With r2SCAN+rVV10, we obtain for a (012) slab of monoclinic SbAsSe₃ (space group P2₁/m) (half a plane of Se termination above As) a position of filled surface states above the valence band edge of 0.11 eV and a mean of the two principal surface stresses (tension positive) of -0.4 N/m.
With HSE06, we obtain for H in an interstitial position in tetragonal AgZn₂GaSe₄ (space group I4̄2m) a (+/-) charge transition level above the VBM of 1.56 eV and a (+/-) charge transition level below the CBM of 0.27 eV.
Calculations on a (201̄) slab of monoclinic Co₂Ir (space group Cm) (3 Co termination above CoIr₂ and, on the other side, CoIr₂ termination above 3 Co) with r²SCAN yield an avg. surface energy γs of 2.22 J m⁻² and a tensile surface stress averaged over both faces and all in-plane directions of 2.5 N/m.
Calculations on a Cl substitutional on O in triclinic Hf₃ZrO₈ (space group P1) (site 1a at 0.34 0.64 0.6, in the growth that favours it most) with r2SCAN with HSE06 band edges yield an energy of formation for net charge +1 with the electron chemical potential at the VBM of -1.77 eV, an energy of formation for net charge 0 with the electron chemical potential at the VBM of 3.26 eV and an energy of formation for net charge -1 with the electron chemical potential at the VBM of 8.37 eV.
Calculations on a Se substitutional on Br in triclinic NdMoO₄Br (space group P1̄) (site 2i at 0.24 0.03 0.48) with r2SCAN with HSE06 band edges yield a number of unpaired electrons in the +2 charge state of 1, a number of unpaired electrons in the +1 charge state of 0.00, a number of unpaired electrons in the 0 charge state of 1 and a number of unpaired electrons in the -1 charge state of 0.00.
Calculations on a F substitutional on O in rhombohedral Ba₂NdSbO₆ (space group R3̄) (in the growth that favours it most) with r2SCAN with HSE06 band edges yield an energy of formation for net charge +1 with the electron chemical potential at the VBM of -2.14 eV, an energy of formation for net charge 0 with the electron chemical potential at the VBM of 2.46 eV and an energy of formation for net charge -1 with the electron chemical potential at the VBM of 6.20 eV.
With r2SCAN with HSE06 band edges, we obtain for an O substitutional on N in orthorhombic MgGeN₂ (site 4a at 0.06 0.61 0.37, in the growth that favours it most) an energy of formation for net charge +1 with the electron chemical potential at the VBM of -0.70 eV and an energy of formation for net charge -1 with the electron chemical potential at the VBM of 6.80 eV.
Calculations on a (110) slab of tetragonal Nb₂Rh₂GaSb (space group I4̄2d) (Nb₂Rh₂GaSb termination above Nb₂Rh₂GaSb) with r²SCAN yield a Δz of surface Rh (positive away from the slab center) of -0.15 Å, a Δz of surface Nb (positive away from the slab center) of -0.10 Å, a Δz of surface Sb (positive away from the slab center) of 0.27 Å and a Δz of surface Ga (positive away from the slab center) of -0.19 Å.
With r2SCAN with HSE06 band edges, we obtain for Al on Hf's site in HfZrO4 (space group P21) (remark: further charges may be stable) a full width at half maximum of the emission band at 300 K for electron capture at charge 0 of 0.70 eV.
With r2SCAN+U, we obtain for a (101) slab of triclinic CaCrP₂O₇ (space group P1̄) (half a plane of O termination above Cr, from the bulk band edges) an EA of 3.0 eV.
Calculations on an O interstitial in delafossite YCuO₂ (space group R3̄m) with r2SCAN with HSE06 band edges (remark: further charges may be stable) yield a number of unpaired electrons in the 0 charge state of 2, a number of unpaired electrons in the -1 charge state of 1 and a number of unpaired electrons in the -2 charge state of 0.00.
Calculations on a (0001) slab of ilmenite-type ZnTiO₃ (Zn termination above 3 O) with r²SCAN yield a surface energy γ of 0.7 J m⁻².
Calculations on a (101̄1) slab of rhombohedral Ga₂Hf₅N₃ (space group R3̄m) (Hf termination above N, Ga, Hf and Hf) with r²SCAN yield an electron work function of 3.6 eV.
Calculations on the (100) surface of BaSrMgAsP (space group Cmc21) (ending in BaSrMgAsP over BaSrMgAsP, from the bulk band edges) with HSE06 yield an EA of 2.4 eV.
Calculations on a N substitutional on O in hexagonal CuAuGa₂O₄ (space group P6̄m2) (site 2h at 1/3 2/3 0.32, in the growth that favours it most) with r2SCAN with HSE06 band edges yield an E_form (EF at midgap) of 2.87 eV.
Calculations on a chemically disordered alloy of CuAl₀.₇₅Ga₀.₂₅Te₂ (space group I4̄2d) with HSE06 yield a calculated band gap with SOC of 1.72 eV and a calculated bandgap bowing coefficient b of 0.91 eV.